Q: What does r2SCAN with HSE06 band edges give for Sᵢ in 10H-ZnS?
A: The unpaired-spin count for q = +1 is 1, the unpaired-spin count for q = 0 is 0.00 and the unpaired-spin count for q = -2 is 0.00.

Task: estimate the DFT (r2SCAN) result for the (100) facet of orthorhombic WYN₃ [Ama2, orthorhombic] (terminated by WYN3 over WYN3).
Answer: surface energy per unit area 1.51 J/m^2

Task: estimate the DFT (r2SCAN) result for the (111) facet of quaternary Heusler GaCoFeCr (terminated by Fe over Cr and, on the other side, terminated by Ga over Co).
Answer: mean specific surface energy 2.64 J/m^2 and mean surface stress (f_xx + f_yy)/2 (tension positive) 1.1 N/m

Task: estimate the r2SCAN+rVV10 result for rhombohedral Zn₂Sr₂BaSi₂ [R-3m, rhombohedral].
Answer: V/N 29.8 Å^3/atom

Q: What does DFT (r2SCAN) give for the (110) facet of orthorhombic AlGd [Pbcm, orthorhombic] (terminated by Gd over Gd and Gd)?
A: The mean in-plane tensile surface stress is 1.1 N/m.

Q: What does hybrid DFT (HSE06) give for V_{Zn} in monoclinic Zn₃Se₂S [Cc, monoclinic] (4a (0.02, 0.42, 0.01))?
A: The (2+/0) CTL above the VBM is 0.37 eV, the (2+/0) CTL below the CBM is 2.30 eV, the (0/-) CTL above the VBM is 0.60 eV, the (0/-) CTL below the CBM is 2.07 eV, the (-/2-) CTL above the VBM is 0.93 eV and the (-/2-) CTL below the CBM is 1.74 eV.

Q: What does r2SCAN with HSE06 band edges give for Cl on O's site in CaTa2O(P4O13)(P2O7) [C2/m] (site 4i at 0.28 0 0.46) (remark: further charges may be stable)?
A: The unpaired-spin count for q = +1 is 0.00 and the unpaired-spin count for q = 0 is 1.

Task: estimate the DFT (r2SCAN) result for the (110) surface of Sr2ZnTeO6 [C2/m] (ending in half a plane of Zn over O, from the bulk band edges).
Answer: E_vac − E_VBM 5.45 eV

Task: estimate the DFT (r2SCAN) result for the (V_{O} + Al_{La}) complex in hexagonal La₂O₃.
Answer: (2+/+) CTL above the VBM 3.06 eV, (+/0) CTL above the VBM 3.71 eV, (0/-) CTL above the VBM 3.98 eV and (-/2-) CTL above the VBM 4.23 eV

Task: estimate the DFT (r2SCAN) result for the (001) facet of tetragonal Rh₄HfMg₃ [P4/mmm, tetragonal] (terminated by 2 Mg over 2 Rh and, on the other side, terminated by 2 Rh over MgHf).
Answer: mean specific surface energy 1.84 J/m^2 and mean surface stress (f_xx + f_yy)/2 (tension positive) 0.8 N/m

Q: What does hybrid DFT (HSE06) give for the (P_{Si} + Ge_{Si}) complex in beta-Si₃N₄ (remark: shallow levels aren't counted)?
A: The highest stable q is 1 e.

Task: estimate the r2SCAN with HSE06 band edges result for F_{O} in monoclinic Ba₃Bi₂P₄O₁₆ [C2/c, monoclinic] (8f (0.07, 0.09, 0.05)).
Answer: photoluminescence linewidth at room temperature for recombination of a valence-band hole with the defect in charge state 0 0.75 eV

Task: estimate the DFT (r2SCAN) result for the (100) surface of LaMg4Co [Pmma] (ending in half a plane of LaMgCo over Mg).
Answer: outward relaxation of surface La atoms relative to the slab center -0.42 Å, outward relaxation of surface Mg atoms relative to the slab center -0.35 Å and outward relaxation of surface Co atoms relative to the slab center -1.80 Å

Task: estimate the DFT (r2SCAN) result for the (10-11) facet of MgZn2-type Tc₂Tb (terminated by Tc over TbTc).
Answer: work function φ 3.08 eV

Task: estimate the r2SCAN+rVV10 result for the (100) facet of triclinic C₂₈H₂₈CdCl₂N₈ [P-1, triclinic] (terminated by half a plane of H over CH, CH (out of C₂H₃Cl), C (out of 3 C), H, C, CH, 2 C (out of 3 C), CH₂Cl (out of C₂H₃Cl), H, H, H, C₂N₂, half a plane of H and H).
Answer: outward relaxation of surface H atoms relative to the slab center -0.36 Å

Task: estimate the r2SCAN+rVV10 with HSE06 band edges result for V_{Ba} in tetragonal AgBaTeF [P4/nmm, tetragonal] (growth conditions giving the lowest defect formation energy) (remark: further charges may be stable).
Answer: E_form at the VBM (q = -2) 2.22 eV

Q: What does DFT (r2SCAN) give for the (001) facet of tetragonal Rh₂YbSi₂ [I4/mmm, tetragonal] (terminated by half a plane of Yb over Si)?
A: The surface energy per unit area is 1.64 J/m^2.

Q: What does r2SCAN+U give for the (100) facet of monoclinic WNiDyNaO₆ [P2₁, monoclinic] (terminated by O over O, O and Dy, from the bulk band edges) (remark: 4f levels left out)?
A: The E_vac − E_VBM is 6.47 eV.

Q: What does DFT (r2SCAN) give for the (0001) surface of PtZn2Ga [P63/mmc] (ending in Zn over PtGa)?
A: The outward relaxation of surface Zn atoms relative to the slab center is -0.27 Å.

Q: What does DFT (r2SCAN) give for the (100) facet of cubic InIrCoZr [F-43m, cubic] (terminated by half a plane of CoIr over ZrIn)?
A: The mean in-plane tensile surface stress is 1.4 N/m.

Task: estimate the r2SCAN+rVV10 with HSE06 band edges result for Sb_{Al} in rhombohedral AlInSb₂ [R3m, rhombohedral].
Answer: unpaired-spin count for q = +2 0.00, unpaired-spin count for q = +1 1 and unpaired-spin count for q = 0 0.00

Task: estimate the DFT (r2SCAN) result for the (001) facet of tetragonal Sn₂CuZr [P4/nmm, tetragonal] (terminated by 2 Sn over Zr and, on the other side, terminated by Zr over Sn).
Answer: mean specific surface energy 1.17 J/m^2 and mean surface stress (f_xx + f_yy)/2 (tension positive) 0.0 N/m

Q: What does r2SCAN with HSE06 band edges give for Caᵢ in layered perovskite Ti₂Ca₃O₇ (growth conditions giving the lowest defect formation energy) (remark: further charges may be stable)?
A: The defect formation energy E^f for a mid-gap Fermi level is -0.38 eV.

Q: What does r2SCAN+rVV10 with HSE06 band edges give for Sb_{In} in monoclinic InSb₂S₄Cl [C2/m, monoclinic] (remark: further charges may be stable)?
A: The (2+/0) CTL above the VBM is 0.59 eV and the (2+/0) CTL below the CBM is 1.61 eV.